First-principles data

1. dissociative electron attachment to gas-phase SnCl₃(NSi₂H₆) yielding Cl⁻ and SnCl₂(NSi₂H₆): PBE0-D3(BJ)//ωB97X-D3(BJ) (remark: not checked against measurements) thermochemical reaction threshold ΔE(0 K) 0.05 eV
2. gas-phase ion-pair formation e⁻ + CuCl(C2Me2) → CuCl⁻ + MeC≡CMe⁺ + e⁻, C2Me2: 2-butyne: ωB97M-V//ωB97X-D3(BJ) (remark: not checked against measurements) thermochemical reaction threshold ΔE(0 K) 9.63 eV
3. gas-phase dissociative ionization e⁻ + Rh(acac)2 → Rh(acac) + acac⁺ (rearranged) + 2 e⁻, acac: acetylacetonato: PBE0-D3(BJ)//ωB97X-D3(BJ) (remark: not checked against measurements; a ground state's spin is unsure) thermochemical reaction threshold ΔE(0 K) 12.40 eV
4. dissociative electron attachment to gas-phase MoHCl₄ yielding Cl⁻ and MoHCl₃: CCSD(T)//ωB97X-D3(BJ) (remark: not checked against measurements) thermochemical reaction threshold ΔE(0 K) -1.25 eV
5. the gas-phase dissociative ionization e⁻ + FeCp(OH) → Fe(OH)⁺ + Cp + 2 e⁻: B2GP-PLYP-D3(BJ)//ωB97X-D3(BJ) (remark: not checked against measurements) thermochemical reaction threshold ΔE(0 K) 11.20 eV
6. the gas-phase dissociative ionization e⁻ + COBr2 → CBr2 + O⁺ + 2 e⁻: ωB97M-V//ωB97X-D3(BJ) (remark: not checked against measurements; unsure, as CCSD(T) disagrees) thermochemical reaction threshold ΔE(0 K) 21.09 eV
7. gas-phase dissociative electron attachment e⁻ + GaCl2(NMe2) → GaCl2⁻ + NMe2: CCSD(T)//ωB97X-D3(BJ) (remark: not checked against measurements) thermochemical reaction threshold ΔE(0 K) 0.24 eV
8. gas-phase ion-pair formation e⁻ + TeMe(NCO) → Te(NCO)⁻ + CH3⁺ + e⁻: B2GP-PLYP-D3(BJ)//ωB97X-D3(BJ) (remark: not checked against measurements) thermochemical reaction threshold ΔE(0 K) 9.53 eV
9. electron-attachment-induced fragmentation of vapor-phase InH₂(NH₂) into InH(NH₂)⁻ and neutral H: r²SCAN-D4//ωB97X-D3(BJ) (remark: not checked against measurements; a structure keeps a stray imaginary mode) thermochemical reaction threshold ΔE(0 K) 1.49 eV
10. gas-phase dissociative electron attachment e⁻ + PH(tBu) → PH⁻ + tBu: PBE0-D3(BJ)//ωB97X-D3(BJ) (remark: not checked against measurements) thermochemical reaction threshold ΔE(0 K) 1.52 eV
11. gas-phase dissociative ionization e⁻ + Ni(MeCp)2 → Ni(MeCp) + MeCp⁺ + 2 e⁻: r²SCAN-D4//ωB97X-D3(BJ) (remark: not checked against measurements; a ground state's spin is unsure) thermochemical reaction threshold ΔE(0 K) 11.64 eV
12. dissociative electron attachment to gas-phase TaCl₄(NC₄H₈) yielding Cl⁻ and TaCl₃(NC₄H₈), ligand: pyrrolidino: B2GP-PLYP-D3(BJ)//ωB97X-D3(BJ) (remark: not checked against measurements) thermochemical reaction threshold ΔE(0 K) 0.52 eV